WMoGeSi3 (#123) was studied in HSE06 hybrid DFT, where its density of states within about 0.4 eV of the Fermi level equals 0.063 states/eV per atom.